compound  space group  system  functional  remark  result
tantalum carbide Ta2C  #164  Cr impurity, Δμi ≤ 0 and vacancy E_f ≥ 0 as the only bounds on the rich limits, no limits from other compounds  r2SCAN  this method missed its lab check  equilibrium activation energy Q for diffusion via Ta vacancies in the Ta-rich limit, measured from its lowest-energy site 8.42 eV; equilibrium activation energy for diffusion by the Ta vacancy mechanism, relative to its most stable site (C-rich limit) 7.32 eV
TaN  P-62m  dissolved In, rich limits set by the pure elements or spontaneous vacancies, ignoring other compounds  PBEsol on r2SCAN geometries  the same calculation in r2SCAN missed its lab check; may not be converged with the cell's size; this route is in doubt  equilibrium activation energy Q for diffusion via Ta vacancies in the Ta-rich limit, measured from its lowest-energy site 7.83 eV; equilibrium activation energy for diffusion by the Ta vacancy mechanism, relative to its most stable site (N-rich limit) 5.14 eV